{"formula": "hydroxylated monoclinic HfO2(-111), with 2.3 terminal OH and 2.3 bridging OH per nm²", "case": "surface Hf atom (bonded to 6 O, and to O of the adsorbate; 1.6 Å below the adsorbate-free surface's top heavy atom) beside the adsorbed product of the step O-Hf(C5H5)(NMe2)2* + H2O → O-Hf(C5H5)(NMe2)(OH)* + HNMe2 (earlier: HfCp(NMe2)3 binds at O-H and loses NMe2 as HNMe2), coverage 0.76 per nm²", "xc": "r2SCAN+rVV10", "remark": "the product may have lower forms", "shortest bond length Hf-O [Å]": 2.02, "longest bond length Hf-O [Å]": 2.25, "bond length Hf-O (to the adsorbate) [Å]": 2.16}